Task: estimate the r²SCAN result for Mg substituting for Si (next to 4 Si) in GeSi2 [P63/mmc] (1 in 24) (remark: doubtful: the moment doesn't fit the electron count, so bands are partly filled on this k-mesh).
Answer: calculated energy of the lowest unoccupied state relative to the highest occupied state 0.000 eV

Q: What does r²SCAN+SOC give for the (100) surface of CaTi2Ga4 [I4/mmm] (6.8 Å film) (remark: doubtful: it includes the strain energy of another functional's geometry)?
A: The E$_{surf}$ is 1.5 J m-2.

Q: What does r²SCAN give for Ti$_2$Ni$_3$(001) [#63] (4.3 Å thick film)?
A: The E$_{surf}$ is 2.0 J m-2.

Q: What does RS-DDH give for the Sb$_{\mathrm{In}}$ defect in WZ InP (on 1 of 24 sublattice sites)?
A: The calculated energy of the lowest unoccupied state relative to the highest occupied state is 0.733 eV.

Q: What does r²SCAN give for SrAuAg(110) [#62] (4.0 Å thick film)?
A: The average nearest-neighbor distance is 2.908 Å, the slab thickness between the outermost nuclei is 2.803 Å and the shortest interatomic distance is 2.787 Å.

Task: estimate the GGA-PBEsol result for HfTiSn [P63/mmc].
Answer: calculated energy gap 0.0 eV

Task: estimate the GGA-PBEsol result for Ti$_2$VO$_4$(100) [#43] (9.5 Å thick film).
Answer: workfunction 4.0 eV

Task: estimate the MS1 result for the Hf$_{\mathrm{Ca}}$ defect (site 2 of 3) in Sr$_3$Ca$_5$ [#65] (on 1 of 20 sublattice sites) (remark: doubtful: it includes the strain energy of another functional's geometry).
Answer: substitution energy 2.8 eV

Q: What does MACE-MPA-0 (machine-learned potential) give for FePtNi$_2$ [#6]?
A: The shear modulus (VRH average) is 93.62 GPa, the modulus of elasticity (Hill average) is 243.6 GPa, the ν$_H$ is 0.301, the longitudinal wave velocity of the polycrystalline aggregate is 5.195 km s⁻¹, the transverse elastic wave velocity in the polycrystal is 2.772 km s⁻¹ and the θ$_D$ from the mean sound velocity is 396.8 K.

Q: What does HSE give for the (11-20) surface of MgYAu4Zn2 [R-3m] (6.7 Å film) (remark: doubtful: it includes the strain energy of another functional's geometry)?
A: The E$_{surf}$ is 1.0 J m-2.

Q: What does r²SCAN+D4+SOC give for a neutral Ga vacancy (site 2 of 2) in InGa4AlSb6 [Cm] (36-atom cell, from the pure elements) (remark: doubtful: it includes the strain energy of another functional's geometry)?
A: The formation enthalpy is 2.2 eV.

Task: estimate the HSE result for Mn substituting for Fe in FeIr7 [I4/mmm] (1 in 4).
Answer: average DOS within approximately ±0.4 eV of the Fermi level 0.583 states/eV per atom, spin polarization around the Fermi energy -2.75 % and maximum spin magnetic moment on a single atom 4.099 μ_B

Q: What does r²SCAN give for Sc$_6$PdSi$_2$ [#157]?
A: The unit-cell parameter a is 7.342 Å and the lattice parameter c is 3.949 Å.

Task: estimate the DFT-LDA result for Ni$_7$Ge$_4$ [#187].
Answer: average DOS within approximately ±0.4 eV of the Fermi level 0.542 states/eV per atom

Task: estimate the HSE result for the Y$_{\mathrm{Au}}^{0}$ defect in Y$_2$Rh$_3$Au [#166] (24-atom simulation cell).
Answer: average DOS within approximately ±0.4 eV of the Fermi level 0.565 states/eV per atom

Q: What does M06 give for ZnCdGaNO2 [P21]?
A: The calculated energy gap is 2.5 eV.

Task: estimate the r²SCAN result for Sc6O5 [C2/m].
Answer: unit-cell parameter a 5.472 Å, b lattice parameter 9.446 Å and lattice parameter c 5.460 Å

Task: estimate the r²SCAN result for Ba$_4$As$_2$Se [#227].
Answer: conduction-band effective mass 0.42 m₀

Task: estimate the DFT-LDA result for the Se$_{\mathrm{Te}}$ defect (site 2 of 2) in La$_6$GeTe$_3$S$_2$ [#12] (on 1 of 9 sublattice sites) (remark: doubtful: it includes the strain energy of another functional's geometry).
Answer: substitution energy -0.6 eV

Q: What does HSE give for the V$_{\mathrm{Rh}}^{0}$ defect (site 2 of 4) in kingstonite (Rh$_3$S$_4$) (sulfur-rich, 42 atoms/cell) (remark: doubtful: it includes the strain energy of another functional's geometry)?
A: The formation enthalpy is 2.8 eV.

Task: estimate the r²SCAN result for the Hf$_{\mathrm{Nb}}$ defect in pyrochlore KNbO$_3$ (on 1 of 8 sublattice sites) (remark: doubtful).
Answer: substitution energy 0.6 eV

Task: estimate the r²SCAN+SOC result for Hf$_2$TaAg [#40] (remark: doubtful: it includes the strain energy of another functional's geometry).
Answer: mixing enthalpy with respect to Pm-3n Ta$_3$Ag and Pm-3n Hf$_3$Ag -13.50 meV per atom

Q: What does B3LYP give for the Sb$_{\mathrm{Te}}$ defect (site 3 of 4) in Cd$_5$ZnTe$_6$ [#146] (on 1 of 12 sublattice sites) (remark: doubtful: the k-mesh, or the interpolation on it, may be too coarse)?
A: The calculated largest E$_g$ near the Fermi energy is 1.053 eV.

Task: estimate the r²SCAN+rVV10 result for a 2D slab of Hf$_3$Zr$_2$SSe$_9$ [#8] (1 ML) (remark: doubtful: it includes the strain energy of another functional's geometry).
Answer: heat of formation -1.5 eV/atom